Simulation summary

- NaSr4CuNi4Ga2Te4O24 (P-1): r2SCAN+U calculated band gap 0.00 eV